Calculated properties

Crystal, Case, Method, Remark, Result
amorphous Si3N4, "reaction Si-N + NH3 → Si-NH2 + H-N of one molecule with one Si-N bond, at one 1.8 Å bond picked for a low transition state, with the attacked Si bonded to 4 N, and the leaving N to 3 Si at angles of 114° and 115° to the bond", rev-vdW-DF2 on r2SCAN+rVV10 geometries, "barely checked against measurements; a learned potential made the glass; other bonds change too; probably about 0.2 eV too low, to judge by coupled cluster on molecules; includes the molecule's move from another atom, where it may react more easily; the attacked bond doesn't fully break", E_act with respect to the molecule's most favorable state next to the bond 1.60 eV
amorphous SiO₂ with 4.1 OH/nm², "reaction [C2H3O2]* + Ru(EtCp)(dmpd) → dmpd* + [C2H3O2]Ru(EtCp)* (Ru(EtCp)(dmpd) = (2,4-dimethylpentadienyl)(ethylcyclopentadienyl)ruthenium) at a full inhibitor layer of acetic acid (bound by AcOH + OH* → C2H3O2* + H2O; 3.4 per nm²), A = 1.45 nm² per cell", rev-vdW-DF2//r2SCAN+rVV10, "not checked against measurements; a higher saddle may lie on the way; crowded by its periodic images; from a constrained structure, not a true saddle; one patch of a glass that a learned potential made; the slab has a lower form", activation barrier relative to the adsorbed state 3.10 eV
otherwise clean Si(001)-2×1 with rebonded SB steps, "reaction H* + H* → H2(g) (recombinative desorption) at the two atoms of the upper terrace's last dimer (Si-H and Ge-H), 4.73 nm² cell", HSE06-D3(BJ)//r2SCAN+rVV10, "r2SCAN+rVV10 missed its lab check on barriers; its electronic state is in doubt; the steps were kept buckled, though a level form with spins is lower in some methods", energy barrier 2.20 eV
"clean Si(001)-2x1, one P in the nearest non-bonded like site of the top layer", "reaction AsH3(g) → AsH2* + H* (dissociative adsorption) at the two atoms of one dimer (bare Si and bare Si), A = 2.36 nm² per surface cell", RPBE//r2SCAN+rVV10, r2SCAN+rVV10 missed its lab check on barriers; the adsorbed state is at another site, E_a from the adsorbed state 0.57 eV
amorphous HfO₂ with 6.7 OH/nm², "reaction Hf(NEtMe)4 → HfC12H32N4(H)* (in which the surface's O-H bond parts, with what it took from the surface in brackets; Hf(NEtMe)4 = tetrakis(ethylmethylamido)hafnium) at a full inhibitor layer of acetic acid (bound by AcOH + OH* → C2H3O2* + H2O; 6.7 per nm²), less one molecule per cell,, A = 1.19 nm² per cell", optB88-vdW//r2SCAN+rVV10, not checked against measurements; crowded by its periodic images; one patch of a glass that a learned potential made, activation barrier relative to the adsorbed state 0.87 eV
"hydroxylated anatase TiO2(001), with 4.7 terminal OH per nm²", "reaction OH* + CF3COOH → O2CCF3* + H2O (surface group's replacement), 1.28 nm² cell", HSE06-D3(BJ)//r2SCAN+rVV10, not checked against measurements; a higher saddle may lie on the way; the saddle covers only a later part of the step, "E_a from the adsorbed state 0.18 eV; apparent barrier referenced to separated reactants -0.74 eV; reverse barrier height with respect to the products in their adsorbed state -0.04 eV; overall reaction barrier, maximum energy rise from any state to a subsequent state, including product desorption 0.96 eV"
"Si(111) with a full layer of H, one on each top Si atom", "etch step I(g) → I (on the site's own Ge), with the surface's Ge-I parted (the first reaction of I• near the Ge-Si back bond of (*Si)GeI3), surface area of 1.15 nm² per cell", RPBE//r2SCAN+rVV10, r2SCAN+rVV10 missed its lab check on barriers; a barrierless path may exist; another bond may react more easily; semilocal DFT tends to lower or remove radicals' barriers, E_a from the adsorbed state 0.80 eV; reverse activation energy 0.78 eV
"Mo (110), bare", "reaction MoCl5 → MoCl5* (between the inhibitors) at a full inhibitor layer of butylamine (bound by BuNH2 → C4H10N* + ½ H2; 5.9 per nm²), less one molecule per cell,, A = 1.54 nm² per cell", r2SCAN+rVV10, "not checked against measurements; the adsorbed precursor is ionized, so this holds only at about one per cell; the top may be a constrained point on the way into the layer", activation barrier relative to the adsorbed state 0.51 eV
Cu(100) with 1.0 F per nm² on its terrace, "etch step *CuF + *F → CuF2(g) (the Cu is an adatom, and takes F from the terrace), 1.01 nm² cell", RPBE//r2SCAN+rVV10, not checked against measurements; a higher saddle may lie on the way, reaction barrier 0.19 eV; energy barrier of the back reaction from the adsorbed products 0.45 eV
Ge(100)-(2×1) with H-Ge-Ge-H surface dimers (one H per dimer atom), "reaction SiH4 → SiH3* + H*, A = 1.28 nm² per cell", HSE06-D3(BJ)//r2SCAN+rVV10, r2SCAN+rVV10 missed its lab check on barriers, activation barrier relative to the adsorbed state 1.98 eV; transition-state energy referenced to the reactants at infinite separation 1.67 eV
amorphous InGaZnO₄ with 6.9 OH/nm², "reaction O-H* + O-W(NtBu)2(NMe2)* → (O)2W(NtBu)2* + HNMe2 (later ligand exchange; following O-H* + W(NtBu)2(NMe2)2 → O-W(NtBu)2(NMe2)* + HNMe2; the grafted W is bonded to one O and one OH of the surface), A = 1.16 nm² per surface cell", rev-vdW-DF2//r2SCAN+rVV10, r2SCAN+rVV10 missed its lab check on barriers; one patch of a glass that a learned potential made, energy barrier 0.95 eV; reverse barrier height with respect to the products in their adsorbed state 0.42 eV
otherwise H-covered 4H-SiC(0001), "reaction CH3* + H* → CH2* + H2(g) (elimination from an adsorbed fragment; the group's H leaves with the other site's H, and its C atom bonds to that site) at two neighbouring top atoms (Si-CH3 and Si-H), 0.98 nm² cell", rev-vdW-DF2//r2SCAN+rVV10, not checked against measurements, energy barrier 3.63 eV; back-reaction barrier from the surface-bound products 1.22 eV
amorphous Al2O3 with 7.2 OH per nm², "reaction OH* + pyrrole → NC4H4* + H2O, 1.11 nm² cell", optB88-vdW//r2SCAN+rVV10, r2SCAN+rVV10 missed its lab check on barriers; includes a surface proton's move; one patch of a glass that a learned potential made; other bonds change too; the slab has a lower form, activation barrier relative to the adsorbed state 1.11 eV
bare Ru(0001) facet, "reaction W(CO)6 → W(CO)5* + CO* (dissociative adsorption), A = 1.01 nm² per surface cell", r2SCAN+rVV10, this method missed its lab check on barriers; a lower path may exist, forward barrier from an intermediate state 0.24 eV; apparent barrier referenced to separated reactants -3.83 eV; reverse activation barrier with an intermediate as starting state 0.49 eV
Rh(111) with 1.0 Br per nm² on its terrace, "etch step *RhBr + *Br → RhBr2(g) (the Rh is an adatom, and takes Br from the terrace), 0.99 nm² cell", r2SCAN+rVV10, not checked against measurements; r2SCAN+rVV10's magnetism here may be an artefact; the saddle may be that of another motion, reaction barrier 0.12 eV; energy barrier of the back reaction from the adsorbed products 0.34 eV
bare TiN(100), "reaction SiPh(OMe)3 → SiPh(OMe)2* + OMe* (SiPh(OMe)3 = trimethoxy(phenyl)silane), 1.16 nm² cell", rev-vdW-DF2//r2SCAN+rVV10, r2SCAN+rVV10 missed its lab check on barriers; crowded by its periodic images, activation barrier relative to the adsorbed state 1.04 eV; transition-state energy referenced to the reactants at infinite separation -0.99 eV